{"formula": "the reactant complex of the gas-phase reaction MoOF4 + cyclo[NHSiH2NHSiH2] → MoO(NHSiH2NHSiH2F)F3", "case": "singlet; second reactant: a molecular model of a silazane ring of two Si; surface modeled: silicon nitride", "xc": "r2SCAN-D4//ωB97X-D3(BJ)", "remark": "not checked against measurements; a structure keeps a stray imaginary mode", "ΔH_298 with respect to the isolated reactants [kJ/mol]": -75.3}
{"formula": "an intermediate of the gas-phase ligand exchange SiBr4 + AlH3 → SiHBr3 + AlH2Br", "case": "singlet, with both the old and the new bonds", "xc": "ωB97M-V//ωB97X-D3(BJ)", "remark": "not checked against measurements", "ΔH_298 with respect to the isolated reactants [kJ/mol]": 4.1}
{"formula": "reactant-complex minimum on the gas-phase potential energy surface for the silylation RhCl(CO)2 + SiH2Cl2 → Rh(SiHCl2)(CO)2 + HCl", "case": "multiplicity = 1", "xc": "PW6B95-D3(BJ)//ωB97X-D3(BJ)", "remark": "not checked against measurements", "ΔH_298 with respect to the isolated reactants [kJ/mol]": -74.4}
{"formula": "post-reactive complex in the gas-phase abstraction reaction of H atoms with RuCl2(CO)3 to give RuCl(CO)3 and HCl", "case": "2S+1 = 2", "xc": "r2SCAN-D4//ωB97X-D3(BJ)", "remark": "not checked against measurements", "ΔH_298 with respect to the isolated reactants [kJ/mol]": -157.5}
{"formula": "the reactant complex of the gas-phase oxidative addition Ru(dmbd)(CO)2 + SiH2Cl2 → Ru(SiH2Cl)(dmbd)Cl(CO)2", "case": "singlet; dmbd: 2,3-dimethylbutadiene", "xc": "ωB97M-V//ωB97X-D3(BJ)", "remark": "not checked against measurements", "ΔH_298 with respect to the isolated reactants [kJ/mol]": -133.4}
{"formula": "prereactive complex in the gas-phase abstraction reaction of TiI4 with CH3 forming TiI3 and CH3I", "case": "2S+1 = 2", "xc": "ωB97M-V//ωB97X-D3(BJ)", "remark": "not checked against measurements", "ΔH_298 with respect to the isolated reactants [kJ/mol]": -0.7}
{"formula": "reaction intermediate along the gas-phase insertion pathway from AlH(CH3)2 and SiF2 to Al(SiHF2)(CH3)2", "case": "singlet state, off-pathway, with both old and new bonds present", "xc": "ωB97M-V//ωB97X-D3(BJ)", "remark": "not checked against measurements", "ΔH_298 with respect to the isolated reactants [kJ/mol]": -92.4}
{"formula": "intermediate of the gas-phase ligand exchange Cu(iPr-amd) + Al(CH3)3 → Cu(CH3) + Al(iPr-amd)(CH3)2", "case": "singlet, with both the old and the new bonds; iPr-amd: N,N'-diisopropylacetamidinate", "xc": "r2SCAN-D4//ωB97X-D3(BJ)", "remark": "not checked against measurements", "ΔH_298 with respect to the isolated reactants [kJ/mol]": -252.7}
{"formula": "reactant complex of the gas-phase reaction HfCp2Cl2 + cyclo[OSiH2OSiH2] → Hf(OSiH2OSiH2Cl)Cp2Cl", "case": "singlet; second reactant: a molecular model of a siloxane ring of two Si; surface modeled: silica", "xc": "PBE0-D3(BJ)//ωB97X-D3(BJ)", "remark": "not checked against measurements", "ΔH_298 with respect to the isolated reactants [kJ/mol]": -50.0}
{"formula": "reactant complex of the gas-phase oxidative addition Ru(chd)(CO)2 + H2O → RuH(chd)(OH)(CO)2", "case": "singlet; chd: 1,3-cyclohexadiene", "xc": "PBE0-D3(BJ)//ωB97X-D3(BJ)", "remark": "not checked against measurements", "ΔH_298 with respect to the isolated reactants [kJ/mol]": -48.1}
{"formula": "post-reactive complex for MoF5 + BH3 → MoHF4 + BH2F (ligand exchange, gas phase)", "case": "2S+1 = 2", "xc": "PW6B95-D3(BJ)//ωB97X-D3(BJ)", "remark": "not checked against measurements", "ΔH_298 with respect to the isolated reactants [kJ/mol]": -92.2}
{"formula": "reactant complex of the gas-phase oxidative addition CoCp(CO) + CH3CH2I → Co(C2H5)CpI(CO)", "case": "triplet state", "xc": "PBE0-D3(BJ)//ωB97X-D3(BJ)", "remark": "not checked against measurements", "ΔH_298 with respect to the isolated reactants [kJ/mol]": -32.7}
{"formula": "product complex of the gas-phase reaction Si(CH3)3(N(CH3)2) + Si(OCH3)(OSiH3)3 → Si(CH3)3(OCH3) + Si(OSiH3)3(N(CH3)2)", "case": "singlet; second reactant: a molecular model of a methoxy group; surface modeled: silica", "xc": "PBE0-D3(BJ)//ωB97X-D3(BJ)", "remark": "not checked against measurements", "ΔH_298 with respect to the isolated reactants [kJ/mol]": -33.5}
{"formula": "the product complex of the gas-phase protolysis Mo(CH2CHCH2)Cp(CO)2 + CH3OH → Mo(CH3O)Cp(CO)2 + CH3CHCH2", "case": "singlet", "xc": "ωB97M-V//ωB97X-D3(BJ)", "remark": "not checked against measurements", "ΔH_298 with respect to the isolated reactants [kJ/mol]": 5.8}
{"formula": "prereaction complex for MoOF4(g) + SiH3OH(g) → MoO(OSiH3)F3(g) + HF(g)", "case": "singlet; second reactant: a molecular model of a lone silanol, in its smallest model; surface modeled: silica", "xc": "PW6B95-D3(BJ)//ωB97X-D3(BJ)", "remark": "not checked against measurements", "ΔH_298 with respect to the isolated reactants [kJ/mol]": -61.5}
{"formula": "product complex of the gas-phase abstraction MoH2Cp2 + Cl → MoHCp2 + HCl", "case": "2S+1 = 2", "xc": "PBE0-D3(BJ)//ωB97X-D3(BJ)", "remark": "not checked against measurements", "ΔH_298 with respect to the isolated reactants [kJ/mol]": -188.8}
{"formula": "the reactant complex of the gas-phase ligand exchange Al(CH3)2Cl + AlH3 → AlH(CH3)2 + AlH2Cl", "case": "singlet", "xc": "ωB97M-V//ωB97X-D3(BJ)", "remark": "not checked against measurements", "ΔH_298 with respect to the isolated reactants [kJ/mol]": -102.7}
{"formula": "an intermediate of the gas-phase reaction MoCl5 + Si(NH2)3 → MoCl4 + SiCl(NH2)3", "case": "triplet, with both the old and the new bonds, off the path; second reactant: a molecular model of a K centre, which is a threefold Si with an unpaired electron; surface modeled: silicon nitride", "xc": "ωB97M-V//ωB97X-D3(BJ)", "remark": "not checked against measurements", "ΔH_298 with respect to the isolated reactants [kJ/mol]": -326.9}
{"formula": "the reactant complex of the gas-phase oxidative addition Co(CO)3 + Si2H6 → Co(SiH3)2(CO)3", "case": "doublet", "xc": "ωB97M-V//ωB97X-D3(BJ)", "remark": "not checked against measurements", "ΔH_298 with respect to the isolated reactants [kJ/mol]": -54.0}
{"formula": "the product complex of the gas-phase protolysis Pt(MeCp)(CH3)3 + HI → Pt(CH3)3I + MeCpH", "case": "singlet; MeCpH: 1-methylcyclopentadiene", "xc": "PBE0-D3(BJ)//ωB97X-D3(BJ)", "remark": "not checked against measurements", "ΔH_298 with respect to the isolated reactants [kJ/mol]": -61.9}
{"formula": "the reactant complex of the gas-phase protolysis Ru(dmpd)2 + HCOOH → Ru(HCOO)(dmpd) + Hdmpd", "case": "singlet; Hdmpd: 2,4-dimethyl-1,3-pentadiene, dmpd: 2,4-dimethylpentadienyl", "xc": "ωB97M-V//ωB97X-D3(BJ)", "remark": "not checked against measurements", "ΔH_298 with respect to the isolated reactants [kJ/mol]": -35.0}
{"formula": "pre-reaction complex of the gas-phase insertion MoO2I2 + SiF2 → MoO2(SiF2I)I", "case": "multiplicity = 1", "xc": "PW6B95-D3(BJ)//ωB97X-D3(BJ)", "remark": "not checked against measurements", "ΔH_298 with respect to the isolated reactants [kJ/mol]": -37.3}
{"formula": "initial complex formed between Pt(CH2CHCH2)2 and HCOOH in the gas phase before protolytic cleavage to Pt(CH2CHCH2)(HCOO) and CH3CHCH2", "case": "multiplicity = 1", "xc": "ωB97M-V//ωB97X-D3(BJ)", "remark": "not checked against measurements", "ΔH_298 with respect to the isolated reactants [kJ/mol]": -30.1}
{"formula": "reactant complex of the gas-phase reaction HfCpCl3 + Si(NH2)(OSiH3)3 → Hf(NHSi(OSiH3)3)Cl3 + CpH", "case": "singlet; second reactant: a molecular model of an amino group on oxide; surface modeled: silicon oxynitride", "xc": "PBE0-D3(BJ)//ωB97X-D3(BJ)", "remark": "not checked against measurements", "ΔH_298 with respect to the isolated reactants [kJ/mol]": -87.0}
{"formula": "prereaction complex for gas-phase formation of Rh(NH2)2Cl(CO) from RhCl(CO) and N2H4 by oxidative addition (OA)", "case": "triplet state", "xc": "r2SCAN-D4//ωB97X-D3(BJ)", "remark": "not checked against measurements", "ΔH_298 with respect to the isolated reactants [kJ/mol]": -110.9}
{"formula": "the reactant complex of the gas-phase protolysis MoO2Br2 + N2H4 → MoO2(NH2NH)Br + HBr", "case": "singlet", "xc": "r2SCAN-D4//ωB97X-D3(BJ)", "remark": "not checked against measurements", "ΔH_298 with respect to the isolated reactants [kJ/mol]": -84.5}
{"formula": "reactant complex of the gas-phase reaction Ru(cyclo[CHCHCHCHN])(EtCp) + Si(OH)(NH2)3 → Ru(OSi(NH2)3)(EtCp) + cyclo[CHCHCHCHNH]", "case": "singlet; second reactant: a molecular model of a silanol on nitride; surface modeled: silicon nitride", "xc": "PBE0-D3(BJ)//ωB97X-D3(BJ)", "remark": "not checked against measurements", "ΔH_298 with respect to the isolated reactants [kJ/mol]": -46.5}
{"formula": "pre-reaction complex of the gas-phase insertion MoOCl3 + SiH2 → MoO(SiH2Cl)Cl2", "case": "2S+1 = 2", "xc": "PW6B95-D3(BJ)//ωB97X-D3(BJ)", "remark": "not checked against measurements", "ΔH_298 with respect to the isolated reactants [kJ/mol]": -67.2}
{"formula": "the reactant complex of the gas-phase ligand exchange IrCp(CO)2 + AlH3 → IrH(CO)2 + AlH2Cp", "case": "singlet", "xc": "PW6B95-D3(BJ)//ωB97X-D3(BJ)", "remark": "not checked against measurements", "ΔH_298 with respect to the isolated reactants [kJ/mol]": -79.4}
{"formula": "the reactant complex of the gas-phase insertion TaCl5 + SiCl2 → Ta(SiCl3)Cl4", "case": "singlet", "xc": "PW6B95-D3(BJ)//ωB97X-D3(BJ)", "remark": "not checked against measurements", "ΔH_298 with respect to the isolated reactants [kJ/mol]": -56.6}
{"formula": "pre-reaction complex of the gas-phase ligand exchange RhCl3 + BH3 → RhHCl2 + BH2Cl", "case": "multiplicity = 1", "xc": "PBE0-D3(BJ)//ωB97X-D3(BJ)", "remark": "not checked against measurements; a ground state's spin is unsure", "ΔH_298 with respect to the isolated reactants [kJ/mol]": -97.7}
{"formula": "the reactant complex of the gas-phase oxidative addition RhCl(CO) + CH3OH → RhH(CH3O)Cl(CO)", "case": "triplet", "xc": "PW6B95-D3(BJ)//ωB97X-D3(BJ)", "remark": "not checked against measurements", "ΔH_298 with respect to the isolated reactants [kJ/mol]": -61.2}